rhombohedral Al₄P₃As [R3m] by HSEsol => computed widest band gap in the vicinity of the Fermi level 1.959 eV, computed HOMO-LUMO gap 1.959 eV
rhombohedral SiC [R3m], under +2% of biaxial strain in the (111) plane by PBE0@PBE => computed widest band gap in the vicinity of the Fermi level 2.754 eV, computed HOMO-LUMO gap 2.754 eV; vs measured: unstrained SiC (phase not stated): band gap = 3.23 eV (one of several polytypes)
orthorhombic InI (indium iodide) [Cmcm], I-site Te (Te_I), 1 in 12 by r²SCAN+rVV10 => computed widest band gap in the vicinity of the Fermi level 0.959 eV, computed HOMO-LUMO gap 0.000 eV
wurtzite ZnSe [P63mc], S substituting for Se, 1 in 18 by GGA-PBEsol => computed widest band gap in the vicinity of the Fermi level 1.304 eV, computed HOMO-LUMO gap 1.304 eV; vs measured: undoped ZnSe (wurtzite, P63mc): band gap = 2.8 eV (300 K, direct)
monoclinic YAl₃O₆ (yttrium aluminum oxide) [C2/m], neutral vacant O site (Va_O) (next to 4 Al), 30-atom cell by HSE06@PBE => computed widest band gap in the vicinity of the Fermi level 4.038 eV, computed HOMO-LUMO gap 4.038 eV
Cs2Na2TeS [P4mm], Sb substituting for S, 1 in 4 by GGA-PBE => computed widest band gap in the vicinity of the Fermi level 1.234 eV, computed HOMO-LUMO gap 0.101 eV
c-BP, P-site Ge (Ge_P), 1 in 16 by AM05 => computed widest band gap in the vicinity of the Fermi level 1.095 eV, computed HOMO-LUMO gap 0.000 eV; vs measured: undoped BP (F-43m): band gap = 2.1 eV
cubic CaF₂ (calcium fluoride) [Fm3̄m], Ca-site Y (Y_Ca), 1 in 8 by DFT-LDA (remark: doubtful: the moment doesn't fit the electron count, so bands are partly filled on this k-mesh) => computed widest band gap in the vicinity of the Fermi level 6.571 eV, computed HOMO-LUMO gap 0.000 eV; vs measured: undoped CaF2 (Fm-3m): band gap = 12.0 eV (298 K)
monoclinic SiGe [Cm], Si-site Al (Al_Si) (site 2 of 4), 1 in 16 by DFT-LDA => computed widest band gap in the vicinity of the Fermi level 0.474 eV, computed HOMO-LUMO gap 0.000 eV; vs measured: Si0.5Ge0.5 (alloy, amorphous): optical gap = 1.43 eV (film, hydrogenated a-Si,Ge:H, about 50 at.% Ge, magnetron sputtered, Tauc plot)
trigonal Mg₄GeSiO₈ [P3m1] by HSE06@PBE => computed widest band gap in the vicinity of the Fermi level 5.844 eV, computed HOMO-LUMO gap 5.844 eV
monoclinic Cd₂HgTe₃ (cadmium mercury telluride) [Pm] by HSE06@PBE => computed widest band gap in the vicinity of the Fermi level 0.786 eV, computed HOMO-LUMO gap 0.786 eV
monoclinic InGaAl₄P₄As₂ [C2], neutral antisite Al on the Ga sublattice (Al_Ga), 48-atom cell by GGA-PBEsol => computed widest band gap in the vicinity of the Fermi level 1.344 eV, computed HOMO-LUMO gap 1.344 eV
θ-Al₂O₃ [C2/m], Al-site Ga (Ga_Al) (4-fold site), 1 in 12 by HSE06@PBE => computed widest band gap in the vicinity of the Fermi level 6.396 eV, computed HOMO-LUMO gap 6.396 eV; vs measured: undoped Al2O3 (θ, C2/m): band gap = 7.4 eV
ilmenite-type ZnGeO3 [R-3] by HSE06@PBE => computed widest band gap in the vicinity of the Fermi level 3.893 eV, computed HOMO-LUMO gap 3.893 eV
monoclinic Si₂GeN₄ [P2₁/m] by HSE06@PBE => computed widest band gap in the vicinity of the Fermi level 5.302 eV, computed HOMO-LUMO gap 5.302 eV
cubic MgZnAl₄O₈ (magnesium zinc aluminum oxide) [F4̄3m], neutral H in an interstitial position (Hᵢ), 28-atom cell by HSE06@PBE (remark: doubtful) => computed widest band gap in the vicinity of the Fermi level 2.454 eV